1. Cu (Fm-3m), adsorbed atomic Cl on the (100) surface, unreconstructed, with the step along [011], on the vicinal (9 -1 1) surface with terraces 11.4 Å wide, one Cl per 7.6 Å of step, with Cl at the step, bonded to 2 Cu of the step's edge and 2 Cu of the terrace: GGA-PBEsol (remark: converged only to about 0.04 eV) work function minus that of the bare surface 0.07 eV
2. Ru (P63/mmc), solute Cu on the (0001) surface, unreconstructed, with the A step (close-packed, with a square microfacet), on the vicinal (01-19) surface with terraces 10.5 Å wide on average, between A and B steps in turn, one Cu per 8.1 Å of step, with Cu attached to the step as an adatom: GGA-PBEsol (remark: converged only to about 0.04 eV) work function minus that of the bare surface -0.03 eV
3. Mo (Im-3m), solute Ru on the (110) surface, unreconstructed, with the step along [1-11], on the vicinal (5 4 -1) surface with terraces 11.5 Å wide, one Ru per 8.1 Å of step, with Ru as an adatom on the terrace: GGA-PBEsol (remark: converged only to about 0.04 eV) work function minus that of the bare surface -0.22 eV